Crystal; System; Method; Remark; net areal density of Rh atoms added per cycle at 100 °C [atoms/nm²]
thermal ALD of Rh on Rh(111) using Rh(hfac)(CO)2 followed by Al(CH3)3; doses: 10 Pa for 2 s then 100 Pa for 10 s, with 5 s purges, hfac: hexafluoroacetylacetonate; a mean-field microkinetic model on optB88-vdW//rev-vdW-DF2 (worse than guessing on published processes); "this model missed its lab check; the model has no sink for the precursor's carbon, so any that stays limits growth; saturation is unsure, as dense layers rebuild the surface; no growth of Rh, with solid C favoured; that may be false, as this functional puts deposition too far uphill; not yet steady"; 0.00